First-principles data

r2SCAN+rVV10 predicts that a freestanding ZrO$_{2}$ membrane with (001) faces and 2 cation layers, derived from the tetragonal P42/nmc polymorph (planes indexed using lattice constants 3.6, 3.6, 5.2 Å, after adsorption of 2 H$_{2}$O on each face of the 26 Å² cell) (remark: not checked against measurements; the film left that phase as it relaxed, and what it became depends on the search) has a spacing between cation layers 1 and 2 (counted from the surface, mean of both faces) of 2.546 Å. DD-RSH-CAM gives interstitial F in carbon [Fd-3m] a distance from the F atom to its nearest neighbour, C (charge +1) of 1.31 Å, a distance from the F atom to its nearest neighbour, C (charge 0) of 1.25 Å and a distance from the F atom to its nearest neighbour, C (charge -1) of 1.24 Å. transition-state theory on HSE06-D3(BJ)//r2SCAN+rVV10 predicts that the reaction O-H* + HfCp(NMe2)3 → O-Hf(C5H5)(NMe2)2* + HNMe2 (HfCp(NMe2)3 = (cyclopentadienyl)tris(dimethylamido)hafnium) on amorphous SiO2 with 4.1 OH per nm² (1.45 nm² cell, gas at 10 Pa) (remark: r2SCAN+rVV10 missed its lab check on sticking probabilities; one patch of a glass that a learned potential made; the slab has a lower form) has a log10 of the net rate per site in s⁻¹, ignoring competing reactions (150 °C) of 4.1, a log10 of the net rate per site in s⁻¹, ignoring competing reactions (250 °C) of 4.1, a log10 of the net rate per site in s⁻¹, ignoring competing reactions (350 °C) of 4.0 and a log10 of the net rate per site in s⁻¹, ignoring competing reactions (450 °C) of 4.0. HSE06 gives a vacancy of O next to a vacancy of O in wurtzite ZnO [P63mc] (charge +1, spin 1/2, about C1 symmetry, nucleus: Zn with 3 O at 1.95 to 1.97 Å, 5.58 Å from the atom with the most spin) (remark: this charge is never the stable one; the isotropic part lacks core polarization) an isotropic ⁶⁷Zn hyperfine coupling a of 34.5 MHz and an axial ⁶⁷Zn hyperfine coupling b (A∥ = a + 2b) of 1.53 MHz. r2SCAN gives substitutional S on Cu sites at the (101)[010] symmetric tilt grain boundary of θ-phase CuAl$_{2}$ (lowest-energy site, one solute atom per 0.92 nm²) (remark: a lower structure of the clean boundary exists) a shortest S-Al distance from the solute of 2.28 Å, a shortest S-Cu distance from the solute of 2.88 Å and a Voronoi volume of the S solute of 16.1 Å³. r2SCAN gives an H atom (neighbours Ga at 1.60 Å (which has 3 O), In at 1.92 Å (5 O); nearest O at 2.43 and 2.50 Å) at an O vacancy holding one H (charge +1; as H on metal; the missing O was bonded to 2 In, 1 Ga and 1 Zn; nearest metals Ga at 1.8 Å, In at 2.1 Å, Zn at 2.5 Å, In at 2.5 Å and In at 3.6 Å) in amorphous In-Ga-Zn oxide (In:Ga:Zn = 2:3:1) (remark: such values missed their lab check, which had only other elements; a learned potential made the glass) a quadrupole coupling C_Q of ²H of 0.100 MHz and a field-gradient asymmetry η of 0.09. r2SCAN ΔSCF on r2SCAN+rVV10 geometries gives a surface Hf atom (bonded to 6 O, and to F of the adsorbate; 1.5 Å below the adsorbate-free surface's top heavy atom; one of 3 alike) beside the adsorbed product of the step O-H* + WF6 → O-WF5* + HF on HfO$_{2}$(-111) (monoclinic, hydroxylated, 2.3 terminal OH nm⁻² + 2.3 bridging OH nm⁻²) (θ = 0.76 nm⁻²) (remark: its lab check passed, but had no case like this; the product may have lower forms; less sure for a transition metal in a compound) a core-level Hf 4f7/2 binding-energy shift (relative to the substrate's own line) of 0.29 eV, an initial-state part of the Hf 4f7/2 shift (relative to the substrate's own line) of 0.09 eV and a final-state (screening) part of the Hf 4f7/2 shift (relative to the substrate's own line) of 0.20 eV. DD-r2SCAN predicts that Ge incorporated on the Si sublattice neighboring a N-site vacancy in β-silicon nitride (3-fold Si-coordinated N site, mean distance 1.74 Å, total magnetic moment 0 μB for q = -1 and 1 μB for q = -2, metastable configuration for q = -1) (remark: such barriers missed their lab check, and real ones can be far lower) has a Marcus capture barrier (electron capture at charge -1) of 0.10 eV. r2SCAN gives regular Zn-O bonding site near the all-amorphous interface of HfO$_{2}$ on InGaZn$_{4}$O$_{7}$ (0.2 Å into the amorphous HfO2 from interface 1, total charge 0, reaction: among the atoms of Zn-O + H2O, a step that breaks O-Hf and O-H and forms Ga-O, Zn-O, Zn-O, O-Hf and O-H) (remark: one path at one site in one model; a more direct path may be much lower; the products have a lower arrangement; not checked against measurements) a reverse barrier of 0.22 eV. r2SCAN ΔSCF predicts that an O atom (neighbours Ga at 1.81 Å (which has 4 O), Zn at 1.91 Å (4 O), In at 2.11 Å (6 O)) in amorphous multicomponent oxide with In, Ga and Zn cations in a mole ratio of 2:2:1 (pristine, quenched model 3) (remark: not checked against measurements; a learned potential made the glass) has a core-level O 1s binding-energy shift (relative to its element's mean in the defect-free film) of -0.10 eV. RPBE predicts that B27-titanium monoboride (remark: not checked against measurements) has a Fermi surface area summed over both spins of 28.8 Å⁻², a mean Fermi velocity of 3.90 ×10⁵ m/s and a density of states at the Fermi level of 0.508 states/(eV atom). r2SCAN on r2SCAN+rVV10 geometries gives adsorbed atomic Cl on NiSi(010) (clean surface, Pnma indexing, b = shortest axis) (θ = 0.89 nm⁻²) (remark: the thin slab distorts; the surface is metastable, as it has a lower form) a work function with the adsorbate of 4.91 eV.